Computed values

MnFe2Pd4Ni5 (No. 25), (100) biaxial strain, ε = +2.4% by WC -> electronic DOS in a window of about ±0.4 eV centered on the Fermi energy 0.778 states/eV per atom, spin polarization around the Fermi energy -42.36 %, maximum site-projected spin moment 3.687 μ_B
elpasolite Cs2LiYCl6 (Fm-3m), at 3 GPa by PBE -> lowest optical-branch frequency at the BZ center (negative for an imaginary mode) 49.73 cm⁻¹, mean electronic dielectric constant ε∞ 3.104
NaTiV2O6 (No. 8) by r²SCAN -> maximum site-projected spin moment 1.514 μ_B
PdRuCo4Pt2 (No. 10) by MACE-MPA-0 (machine-learned potential) -> Voigt–Reuss–Hill shear modulus 106.7 GPa, VRH-averaged elastic modulus E 274.6 GPa
zinc blende silver chloride, under uniaxial strain of +1% in the [110] direction by PBE -> energy difference ΔE with respect to the unstrained lattice 0.077 meV/atom, σ (uniaxial, tension positive) 0.110 GPa
In2AlPAs2 (No. 44) by HSE06 -> calculated min. direct gap 1.089 eV
layered perovskite potassium tetrafluoronickelate(II), shear strain of +3.38% between the [100] and [001] directions by LDA+U -> magnetization M 0.00 Bohr magnetons per atom
ordered Mo0.25W0.75S2 (No. 160), (0001) biaxial strain, ε = -2.25% by PBE+D3(BJ) (remark: without LO-TO splitting) -> highest Γ-point phonon frequency 454 cm⁻¹
Nb2CN (No. 166), (0001) biaxial strain, ε = -0.75% by PBEsol -> V/N 10.7 Å³ per atom
CrTiCN (No. 47) by r²SCAN -> electronic DOS in a window of about ±0.4 eV centered on the Fermi energy 0.072 states/eV per atom, maximum site-projected spin moment 2.531 μ_B
ordered Mg0.5Cd0.5SnS2 (No. 38) by PBE -> calculated bandgap energy 1.84 eV
Ge3Si5 (Cm), +1.5% biaxial strain in the (100) plane by r²SCAN -> lattice parameter a 14.06 angstrom, unit-cell edge length b 3.962 angstrom, lattice constant c 6.486 angstrom, mass per unit volume 3.319 g/cc, average nearest-neighbor distance ⟨dNN⟩ 2.378 angstrom, shortest Si–X distance (X in the first shell) 2.347 angstrom